germanium (100)-(2×1) surface whose dimers each carry one OH and one H, with OH always on the same side of the row, etch step (*Ge)2(*GeH)Ge(OH) + H2O(g) + H2O(g) → (*Ge)(*GeH)Ge(OH)2 + *GeH + H2O(g) (H2O breaking the Ge-Ge back bond, with a second H2O as the proton's relay), Ge centre, initial d(Ge–O) = 1.80 Å, d(Ge–Ge) = 2.44, 2.45, 2.52 Å, breaking the bond initially 2.45 Å long, 1.28 nm² cell
functional: HSE06-D3(BJ)//r²SCAN+rVV10 with a ωB97M-V cluster correction
remark: not checked against measurements
E(slab with both reactants co-adsorbed) − E(slab) − ΣE(isolated molecules): -1.31 eV
reaction energy from separated reactants to separated products: 0.27 eV
reaction energy from separated reactants to adsorbed products: -0.21 eV
E_des of the gaseous product: 0.48 eV

α-quartz SiO2(10-10) with 7.6 vicinal silanols per nm², etch step (*O)2SiF2 + HF(g) + H2O(g) → (*O)SiF3 + *OH + H2O(g) (HF breaking the Si-O back bond, with H2O as the proton's relay; once the site has reacted with 1 HF), 1.31 nm² cell
functional: HSE06-D3(BJ)//r²SCAN+rVV10
remark: not checked against measurements
E(slab with both reactants co-adsorbed) − E(slab) − ΣE(isolated molecules): -1.24 eV
reaction energy from separated reactants to separated products: -0.22 eV
ΔE_rxn (separated reactants → separated products, best site found): -0.48 eV
reaction energy from separated reactants to adsorbed products: -0.21 eV